First-principles data

We ran r²SCAN on BeZnS2 (110) (space group I-42d) (3.6 Å film) and found that its electron affinity χ is 2.51 eV.
We ran r²SCAN on Mo2WPt12 (space group I4/m) and found that its mass density is 19.73 g/cm^3, its ⟨d_NN⟩ is 2.744 angstrom, its cell length a is 6.244 angstrom, its c lattice constant is 11.73 angstrom, its mean bond length at the Mo site for 12-fold coordination is 2.772 angstrom and its mean bond length at the W site for 12-fold coordination is 2.768 angstrom.
We ran HISS on Na2PbGeSe4 (space group Cm) and found that its calculated largest gap near E_F is 2.481 eV and its calculated energy of the lowest unoccupied state relative to the highest occupied state is 2.481 eV.
We ran GGA-PBEsol on Ti3MoC2N2 (space group C2) and found that its volume per atom is 9.7 A^3/atom.
When Ga on the In site in Ba4ZnIn2 (space group I4/mmm) (1 in 8) is calculated with GGA-PBEsol, the N(E) within ~0.4 eV of E_F is 0.910 states/eV per atom.
When Hf2V3Fe (space group P63/mmc) is calculated with GGA-PBEsol, the second-order elastic constant C33 is 271.4 GPa, the second-order elastic constant C44 is 40.71 GPa, the isotropic Poisson ratio (VRH) is 0.356, the polycrystalline P-wave velocity is 4.938 km/s, the aggregate shear-wave velocity V_S is 2.336 km/s and the Debye characteristic temperature from elastic data is 316.8 K.
When the (110) surface of Zr3Fe2Ir (space group P4/mmm) (6.8 Å film) is calculated with r²SCAN, the γ_surf is 1.84 J/m².
We ran DFT-LDA on In3Ti2SnO6 (space group C2/m) (remark: doubtful: it includes the strain energy of another functional's geometry) and found that its ΔE_mix vs. R-3m InSnO2 and R-3m InTiO2 is -58.44 meV atom⁻¹.
When Co substituting for Pt in Pt2Cu3 (space group C2/m) (1 in 12) is calculated with GGA-PBEsol, the substitutional energy is 0.69 eV.
When Sn on the As site in ordered Sc5Sb1.5As1.5 (space group P-62m) (1 in 6) is calculated with HSE12s, the N(E) within ~0.4 eV of E_F is 0.614 states/eV per atom.
When VSnSSe3 (space group Pm) is calculated with HSE06+D3(BJ), the magnetic moment per atom is 0.17 μ_B/atom.
When an atomically thin sheet of TiS2I2 (space group C2/m) (3 layers) is calculated with r2SCAN+D3(BJ), the ⟨d_NN⟩ is 2.434 angstrom, the thickness excluding van der Waals radii is 17.58 angstrom and the average spacing between adjacent layers is 6.869 angstrom.
We ran r²SCAN on FeCr2S4 (001) (space group C2/m) (5.1 Å film) and found that its γ_surf is 1.38 J/m².
We ran r²SCAN on MnCoO4 (110) (space group Imma) (8.0 Å film) (remark: doubtful) and found that its electron affinity χ is 6.09 eV.
When LiTlSe2 (space group I-42d) is calculated with HSE, the volume per atom is 27.2 A^3/atom.
When IrSnSe (space group P21/c) is calculated with PET-MAD-S 1.6 (machine-learned potential), the formation enthalpy is -0.42 eV/atom.
We ran GGA-PBEsol on Rh5Ni4 (space group I4/mmm) (remark: without LO-TO splitting) and found that its highest-frequency Γ mode without LO–TO splitting is 250 cm-1.
We ran SevenNet-l3i5 (machine-learned potential) on ScV2 (space group I4/mmm) and found that its formation enthalpy is 0.10 eV/atom.
When Ti8Ta6Al (space group R-3) is calculated with HSE, the N(E) within ~0.4 eV of E_F is 0.875 states/eV per atom.
When the neutral Au vacancy (next to 3 Ba and 6 Mg) in Ba3Mg4Au4 (space group Immm) (33-atom cell) is calculated with r2SCAN+SOC, the N(E) within ~0.4 eV of E_F is 0.548 states/eV per atom.
When VCr3Ru4 (space group Im-3m) is calculated with GGA-PBEsol, the bulk modulus is 261 GPa.
When Mg4NiAu2 (10-10) (space group R-3m) (3.9 Å film) is calculated with GGA-PBEsol, the N(E) within ~0.2 eV of E_F is 0.462 states/eV per atom.
We ran TM on a slab model of the (001) surface of Ni3P (about 10 Å thick, with Cu for the outermost Ni) and found that its calculated electronic band gap is 0.00 eV.
We ran PBEsol+D3(BJ) on a neutral As-on-P antisite defect in ordered InP0.25As0.25Sb0.5 (space group P-4m2) (32-atom cell, from the pure elements) (remark: doubtful: it includes the strain energy of another functional's geometry) and found that its energy of formation is -0.16 eV.